Q: What does ωB97X-D3(BJ) give for the reactant complex of the gas-phase ligand exchange Co(CH2CHCH2)(CO)3 + AlH(CH3)2 → CoH(CO)3 + Al(CH2CHCH2)(CH3)2 (singlet)?
A: The entropy change from the isolated reactants at 298 K and 1 bar is -192.8 J/(mol K), the internuclear distance R(Co–Al) of the additional bond between the two reactant fragments is 2.83 Å, the Mayer bond order of the extra cobalt–aluminum bond connecting the two reactant fragments is 0.23 and the Hirshfeld partial charge summed over the first reactant's atoms is 0.27 e.

Q: What does ωB97X-D3(BJ) give for the reactant complex for gas-phase abstraction from SnCl$_{2}$ by GeH$_{3}$ to give SnCl and GeH$_{3}$Cl (doublet spin state)?
A: The entropy change from the isolated reactants at 298 K and 1 bar is -140.2 J/(mol K), the internuclear distance R(Sn–Ge) of the additional bond between the two reactant fragments is 2.62 Å, the Mayer bond order of the extra tin–germanium bond connecting the two reactant fragments is 0.85, the Hirshfeld partial charge summed over the first reactant's atoms is -0.09 e and the excess of spin-up over spin-down electrons on the first reactant's atoms is 0.75.

Q: What does ωB97X-D3(BJ) give for the product complex for the gas-phase ligand-exchange reaction TaHI$_{4}$ + SiH$_{4}$ → TaH$_{2}$I$_{3}$ + SiH$_{3}$I (spin multiplicity 1)?
A: The entropy change from the isolated reactants at 298 K and 1 bar is -132.5 J/(mol K) and the Hirshfeld partial charge summed over the first reactant's atoms is -0.02 e.

Q: What does ωB97X-D3(BJ) give for the reactant complex of the gas-phase protolysis W(NH2)2Cl4 + NH3 → W(NH2)3Cl3 + HCl (singlet)?
A: The entropy change from the isolated reactants at 298 K and 1 bar is -151.5 J/(mol K) and the Hirshfeld partial charge summed over the first reactant's atoms is -0.23 e.

Task: estimate the ωB97X-D3(BJ) result for the reactant complex of the gas-phase ligand exchange SiH(N(CH3)2)3 + AlCl3 → SiHCl(N(CH3)2)2 + Al(N(CH3)2)Cl2 (spin multiplicity 1).
Answer: entropy change from the isolated reactants at 298 K and 1 bar -200.0 J/(mol K) and Hirshfeld partial charge summed over the first reactant's atoms 0.32 e

Q: What does ωB97X-D3(BJ) give for the pre-reactive complex in the gas-phase reaction of PtCl2(CO)2 with CH3C(O)OH forming Pt(CH3C(O)O)Cl(CO)2 and HCl (2S+1 = 1)?
A: The entropy change from the isolated reactants at 298 K and 1 bar is -147.4 J/(mol K) and the Hirshfeld partial charge summed over the first reactant's atoms is 0.04 e.

Task: estimate the ωB97X-D3(BJ) result for an intermediate of the gas-phase ligand exchange Pt(CH3)3Cp + Zn(C2H5)2 → Pt(C2H5)(CH3)2Cp + Zn(C2H5)(CH3) (singlet, with both the old and the new bonds).
Answer: entropy change from the isolated reactants at 298 K and 1 bar -206.2 J/(mol K), internuclear distance R(Pt–Zn) of the additional bond between the two reactant fragments 2.47 Å, Mayer bond order of the extra platinum–zinc bond connecting the two reactant fragments 0.20, internuclear distance R(Pt–C) of the additional bond between the two reactant fragments 2.49 Å, Mayer bond order of the extra platinum–carbon bond connecting the two reactant fragments 0.17 and internuclear distance R(Pt–H) of the additional bond between the two reactant fragments 2.05 Å